Simulation summary

When Rb5KO3 (Amm2, #38) is calculated with HSE06 hybrid DFT, the calculated direct band gap is 3.03 eV.